First-principles data

K2VO2F3 (space group No. 62) by DFT (r2SCAN) => energy of formation -2.92 eV/atom
Co1−xAux (x = 0.508) (space group No. 225), random solid solution by DFT (r2SCAN) => energy of formation 0.20 eV/atom
PbIn2F4 (space group I4/mmm) by r2SCAN+rVV10 => energy of formation -2.16 eV/atom
InAl3N4 (space group No. 8) by DFT (r2SCAN) => energy of formation -1.16 eV/atom
NiVO4 (space group No. 12) by r2SCAN+U => energy of formation -1.70 eV/atom
Ba0.625Sr0.375Cu2O2 (space group I41/amd), random alloy by DFT (r2SCAN) => energy of formation -1.50 eV/atom
Cr2Te2IBr (space group No. 25) by r2SCAN+rVV10 => energy of formation -0.62 eV/atom
Sc5TaC4 (space group No. 12) by DFT (r2SCAN) => energy of formation -0.68 eV/atom
HfNAt (space group Pmmn) by r2SCAN+rVV10 => energy of formation -1.54 eV/atom
Ni2FeO4 (space group No. 227) by DFT (r2SCAN) => energy of formation -1.36 eV/atom
IrF4 (iridium tetrafluoride) (space group No. 43) by DFT (r2SCAN) => energy of formation -1.58 eV/atom
LaNiO3 (space group R-3c) by DFT (r2SCAN) => energy of formation -2.49 eV/atom
CuTeSeCl (space group No. 14) by r2SCAN+rVV10 => energy of formation -0.40 eV/atom
Nb3In0.75Bi0.25 (space group No. 223), random solid solution by DFT (r2SCAN) => energy of formation -0.05 eV/atom
VxZr1−xN (x = 0.75) (space group No. 225), random solid solution by DFT (r2SCAN) => energy of formation -1.37 eV/atom
Ti3VN4 (space group No. 65) by DFT (r2SCAN) => energy of formation -1.79 eV/atom
HgSe0.881Te0.119 (space group P3221), random alloy by r2SCAN+rVV10 => energy of formation -0.24 eV/atom
CuGa(Te1−xSx)2 (x = 0.25) (space group No. 122), random solid solution by r2SCAN+rVV10 => energy of formation -0.38 eV/atom
LaSiP3 (space group No. 14) by DFT (r2SCAN) => energy of formation -0.87 eV/atom
Y2Mn2Si2C (space group No. 12) by DFT (r2SCAN) => energy of formation -0.65 eV/atom
CoCuMnSn (space group No. 225), random solid solution by DFT (r2SCAN) => energy of formation -0.06 eV/atom
Sc3OCl7 (space group No. 156) by r2SCAN+rVV10 => energy of formation -2.69 eV/atom
ZnxMg1−xGeO3 (x = 0.25) (space group No. 148), random solid solution by DFT (r2SCAN) => energy of formation -2.20 eV/atom
Ba3NbP3O (space group No. 62) by r2SCAN+rVV10 => energy of formation -1.69 eV/atom
Cu2Ti0.5La0.5In (space group No. 225), random solid solution by DFT (r2SCAN) => energy of formation -0.19 eV/atom
Co3Sb4O6F6 (space group No. 146) by r2SCAN+U => energy of formation -1.91 eV/atom
NbSiAs (space group No. 129) by DFT (r2SCAN) => energy of formation -0.64 eV/atom
FeSbO2F2 (space group No. 15) by r2SCAN+U => energy of formation -2.08 eV/atom
LuNixCo1−xO3 (x = 0.5) (space group No. 62), random solid solution by r2SCAN+U => energy of formation -2.52 eV/atom
BaSrPdCu (space group R3m) by r2SCAN+rVV10 => energy of formation -0.30 eV/atom
MoxHf1−xSe2 (x = 0.95) (space group No. 160), random solid solution by r2SCAN+rVV10 => energy of formation -0.77 eV/atom
RbZn2(HPO4)(PO4) (space group P-1) by DFT (r2SCAN) => energy of formation -2.14 eV/atom